HSE03 predicts that a (110) slab of indium arsenide (ca. 9 Å thick) has an ionization potential of 5.2 eV. PBE+D3(BJ) gives a sheet of WMoTe4 [Cm] (2 layers) (remark: doubtful) an ionization potential of 4.7 eV.